[MACE-MPA-0 (machine-learned potential)] Zr₃Ta₃Al₂ in R32, rhombohedral: elastic stiffness c44 = 56.33 GPa, ω_max(Γ) of the simulation cell = 134.7 cm^-1, ν_H = 0.322, aggregate compressional wave velocity V_P = 4.504 km s⁻¹, speed of sound (shear waves, polycrystal) = 2.307 km s⁻¹, θ_D from elastic constants = 288.8 K